Simulation summary

DD-RSH-CAM gives a silicon-for-boron substitution in h-boron nitride a dNN(Si–N) at q = +1 of 1.66 Å, a distance of the Si atom from the lattice site, charge +1 of 0.81 Å, a dNN(Si–N) at q = 0 of 1.67 Å, a distance of the Si atom from the lattice site, charge 0 of 0.51 Å, a dNN(Si–N) at q = -1 of 1.72 Å and a distance of the Si atom from the lattice site, charge -1 of 0.86 Å.